Cs1 Mg1 P7 in P2<sub>1</sub>2<sub>1</sub>2<sub>1</sub>, #19 was studied in an optimally tuned hybrid (PBE-based), where its tuned short-range Hartree–Fock exchange fraction equals 25.6 % and its spread of the WF selected for tuning equals 3.75 Å².

Within r2SCAN meta-GGA, a (102)-oriented surface of Ca1 N2 Si1 in Pbca, #61 is found to have a surface energy of 1.80 J m⁻².

Within r2SCAN meta-GGA, a (11-1)-oriented surface of Be2 La2 O5 in C2/c, #15 is found to have a surface energy of 1.17 J m⁻².

Ca3 Pr5 Zn4 in P4/mmm, #123 was studied in r2SCAN meta-GGA (remark: 4f moments left out), where its largest atomic magnetic moment equals 0.25 μ_B, its saturation magnetization equals 0.00 T, its absolute spin polarisation at the Fermi level equals 0.00 % and its energy change from FM to the most stable non-FM ordering equals -17 meV per magnetic atom.